Calculations on Ag$_{8}$In$_{2}$Ga$_{3}$ (P2/m, No. 10) with r²SCAN yield an average Bader volume per Ag atom of 18.9 Å³, an average Bader volume per In atom of 20.2 Å³ and an average Bader volume per Ga atom of 16.2 Å³.
Calculations on C12H10CrO6 (P21) with r²SCAN+rVV10 yield an average Bader volume per Cr atom of 9.0 Å³, an average Bader volume per H atom of 6.2 Å³, an average Bader volume per C atom of 9.4 Å³ and an average Bader volume per O atom of 17.4 Å³.
With r²SCAN+rVV10, we obtain for C13H16N2O4 (P21) an average Bader volume per C atom of 8.1 Å³, an average Bader volume per H atom of 5.5 Å³, an average Bader volume per O atom of 17.0 Å³ and an average Bader volume per N atom of 11.5 Å³.
With r²SCAN+rVV10, we obtain for Tl$_{4}$Pu$_{3}$ZrS$_{8}$ (R$\bar{3}$m, No. 166) an average Bader volume per Tl atom of 29.6 Å³, an average Bader volume per Pu atom of 20.7 Å³, an average Bader volume per Zr atom of 13.2 Å³ and an average Bader volume per S atom of 27.5 Å³.
With r²SCAN+U, we obtain for Na$_{2}$MnP$_{2}$O$_{7}$ (sodium manganese pyrophosphate) (P$\bar{1}$, No. 2) an average Bader volume per Na atom of 8.7 Å³, an average Bader volume per Mn atom of 10.2 Å³, an average Bader volume per P atom of 2.8 Å³ and an average Bader volume per O atom of 15.9 Å³.
Calculations on Cu$_{3}$(CO$_{3}$)$_{2}$(OH)$_{2}$ (P2$_{1}$/c, No. 14) with r²SCAN+U yield an average Bader volume per Cu atom of 10.7 Å³, an average Bader volume per H atom of 2.1 Å³, an average Bader volume per C atom of 3.2 Å³ and an average Bader volume per O atom of 13.6 Å³.
Calculations on La$_{2}$TiRh$_{3}$P$_{4}$ (P$\bar{4}$m2, No. 115) with r²SCAN yield an average Bader volume per La atom of 20.2 Å³, an average Bader volume per Ti atom of 11.0 Å³, an average Bader volume per Rh atom of 17.7 Å³ and an average Bader volume per P atom of 17.6 Å³.
Calculations on V$_{12}$MoAu$_{3}$ (Pmmm, No. 47) with r²SCAN yield an average Bader volume per V atom of 11.7 Å³, an average Bader volume per Mo atom of 20.5 Å³ and an average Bader volume per Au atom of 22.6 Å³.
With r²SCAN+rVV10, we obtain for C13H7Cl2N2O2 (P-1) an average Bader volume per C atom of 10.0 Å³, an average Bader volume per H atom of 6.4 Å³, an average Bader volume per O atom of 17.0 Å³, an average Bader volume per N atom of 9.3 Å³ and an average Bader volume per Cl atom of 29.6 Å³.
With r²SCAN+rVV10, we obtain for As$_{2}$SeS$_{2}$ (P2$_{1}$/c, No. 14) an average Bader volume per As atom of 19.7 Å³, an average Bader volume per Se atom of 27.3 Å³ and an average Bader volume per S atom of 26.9 Å³.
Calculations on Sm2Ir3Ge5 (Ibam) with r²SCAN yield an average Bader volume per Sm atom of 17.9 Å³, an average Bader volume per Ir atom of 22.0 Å³ and an average Bader volume per Ge atom of 16.1 Å³.
With r²SCAN, we obtain for Na3LiWO5 (P-1) an average Bader volume per Na atom of 7.8 Å³, an average Bader volume per Li atom of 3.2 Å³, an average Bader volume per W atom of 8.8 Å³ and an average Bader volume per O atom of 15.5 Å³.